Calculated properties

formula, space group, functional, width of the hyperbolic range of photon energy [eV], chroma C*, lightness L*, redness a*, yellowness b*, least plasma energy over polarisations [eV]
CdPtSn, "F-43m, no. 216", DFT (r2SCAN), 0.00, 34, 82, 10, 32, 7.59
tetragonal BaNi2As2, I4/mmm, DFT (r2SCAN), 0.00, 7, 65, 2, 7, 2.68